With r2SCAN+U, we obtain for MnAl2O4 (Imma) a hole effective mass along b of 1.4 m_e and a hole effective mass along the a axis of 2.0 m_e.